First-principles data

We ran PBEsol on the Ti4VGa5 (101) surface (P4/mmm, no. 123) (8.1 Å thick film) and found that its density of states within about 0.2 eV of the Fermi level is 0.999 states/eV per atom, its spin polarisation near the Fermi level is 0.47 % and its largest spin moment on one atom is 0.491 μB. When the In2TeS4 (100) surface (I4/m, no. 87) (10.9 Å thick film) is calculated with PBEsol, the ionization potential is 6.02 eV. When Ti(W) (14-fold site) in A15 W (x_Ti = 6.25%) is calculated with PBEsol, the density of states within about 0.4 eV of the Fermi level is 0.512 states/eV per atom. We ran HSE06 on neutral v(Sb) in In3Al3As4Sb2 (C222, no. 21) (calculated in a cell of 24 atoms) and found that its calculated widest gap near the Fermi level is 0.426 eV and its calculated gap between filled and empty levels is 0.000 eV. We ran optB88-vdW on Sr4Ir2Cd3In (Cm, no. 8) (remark: doubtful: it includes the strain energy of another functional's geometry) and found that its energy of mixing from Sr2IrCd2 and Sr2IrIn2 in the C2/m structure is -3.942 meV/atom. When Cd3B2O6 (P-1, no. 2) is calculated with DD-r2SCANH, the calculated widest gap near the Fermi level is 4.749 eV and the calculated gap between filled and empty levels is 4.749 eV. We ran r2SCAN+rVV10 on NbPd (P4/mmm, no. 123) (remark: doubtful: it includes the strain energy of another functional's geometry) and found that its formation energy is -0.29 eV/atom. When Ti2VSi2Ge (Cmmm, no. 65) is calculated with PET-OMat-S (machine-learned potential), the volume is 14.6 Å³/atom. When In5Sb3S3 (Pmm2, no. 25) is calculated with WC, the calculated band gap is 0.00 eV. We ran HSE06 on the BaPt4In6 (001) surface (I-42m, no. 121) (5.0 Å thick film) (remark: doubtful: it includes the strain energy of another functional's geometry) and found that its surface energy is 1.01 J/m2. When Ag2IrF6 (P-31m, no. 162) is calculated with LDA (remark: doubtful: it relaxed to a cell whose proportions differ from the given one's by over 8%), the density of states within about 0.4 eV of the Fermi level is 0.656 states/eV per atom, the spin polarisation near the Fermi level is -34.75 % and the largest spin moment on one atom is 0.422 μB. When the (110) surface of RuCuAl2 (Fm-3m) (6.3 Å film) is calculated with r2SCAN+SOC (remark: doubtful: it includes the strain energy of another functional's geometry), the surface energy is 1.57 J/m2. When the Ag2HgSiSe4 (100) surface (I-42m, no. 121) (14.6 Å thick film) is calculated with HSE06, the surface energy is 0.37 J/m2. When neutral v(Pd) (4-fold site) in PdAgO2 (C2/m, no. 12) (24-site supercell, all Δμ = 0 relative to the elemental phases) is calculated with PBEsol (remark: doubtful), the formation energy is 1.75 eV. When the SrAl2H2 (11-20) surface (P-3m1, no. 164) (6.8 Å thick film) is calculated with vdW-DF-C09, the work function is 3.25 eV. When the La2Ni2Ga (110) surface (Cmmm, no. 65) (11.3 Å thick film) is calculated with HSEsol+SOC, the calculated band gap is 0.00 eV. We ran r2SCAN+D3(BJ) on RbLiSnCl6 (P312, no. 149) and found that its electron effective mass is 1.08 m_e. When the V3PtN (100) surface (C2/m, no. 12) (4.4 Å thick film) is calculated with r2SCAN, the surface energy is 2.66 J/m2. We ran MS1 on Al(Pb) (site 3 of 3) in Pb3Cd4S5Se2 (P1, no. 1) (1/6 substitution) (remark: doubtful: it includes the strain energy of another functional's geometry) and found that its substitution energy is -0.27 eV. We ran PBEsol on Rh3CoGa4 (P4/mmm) and found that its transverse speed of sound in a polycrystal is 2.797 km/s and its elastic Debye temperature is 397.4 K. We ran HSE06 on V3CoNi2Si3 (P3m1, no. 156) and found that its density of states within about 0.4 eV of the Fermi level is 0.451 states/eV per atom. When GaAl3BAs5 (Imm2, no. 44) is calculated with r2SCAN, the volume is 21.0 Å³/atom. We ran PBEsol on CaHOAt (C2/m, no. 12) and found that its hole mass (harmonic mean over directions) is 0.663 m_e, its shear modulus (Hill average) is 9.64 GPa, its Young's modulus (Hill average) is 25.94 GPa, its Poisson's ratio (Hill average) is 0.345 and its longitudinal speed of sound in a polycrystal is 2.813 km/s. We ran PBEsol on Mn substituting for Mo (12-fold site) in Mo3Al8 (C2/m) (1 in 9) and found that its density of states within about 0.4 eV of the Fermi level is 0.271 states/eV per atom, its spin polarisation near the Fermi level is 9.44 %, its net spin moment of the cell is 1.153 μB and its largest spin moment on one atom is 1.595 μB. When the In2AlAs2Sb (010) surface (Cm, no. 8) (10.8 Å thick film) is calculated with TPSS (remark: doubtful: it includes the strain energy of another functional's geometry), the surface energy is 0.44 J/m2. When Pb4SnSe2Te3 (I4mm, no. 107) is calculated with MACE-MPA-0 (machine-learned potential), the formation energy is -0.44 eV/atom. When Ti5VAg8 (Cmmm, no. 65) is calculated with r2SCAN (remark: not the ground state; doubtful), the volume is 16.9 Å³/atom. We ran r2SCAN on neutral v(Ga) (next to 2 As and 2 Sb) in ordered GaP0.25As0.5Sb0.25 (P-4m2, no. 115) (calculated in a cell of 32 atoms) and found that its mean outward shift of the defect site's first shell of neighbours is -0.327 Å and its largest shift of a host atom is 0.423 Å. When neutral Ag(V) in AgCu3V4O12 (Im-3, no. 204) (calculated in a cell of 40 atoms) is calculated with PBEsol+DMFT, the largest lasting moment of a d shell in the paramagnet is 0.630 μB and the largest instantaneous moment of a d shell is 1.522 μB. We ran PBEsol on the TiVW (100) surface (P4/nmm, no. 129) (6.2 Å thick film) and found that its surface energy is 2.84 J/m2. When TaTi2O6 (P-31m, no. 162) is calculated with HSE06, the calculated band gap is 0.00 eV. We ran r2SCAN on the (10-10) surface of MgLaAu2Zn2 (P-3m1) (15.5 Å film) and found that its work function is 4.15 eV.